Mg3Si9B36C [R3m] by DFT-r2SCAN → root-mean-square displacement of magnesium along the c axis at 298 K 0.204 Å, root-mean-square displacement of magnesium perpendicular to the c axis at 298 K 0.141 Å, root-mean-square displacement of silicon along the c axis at 298 K 0.060 Å, root-mean-square displacement of silicon perpendicular to the c axis at 298 K 0.060 Å, root-mean-square displacement of boron along the c axis at 298 K 0.061 Å, root-mean-square displacement of boron perpendicular to the c axis at 298 K 0.060 Å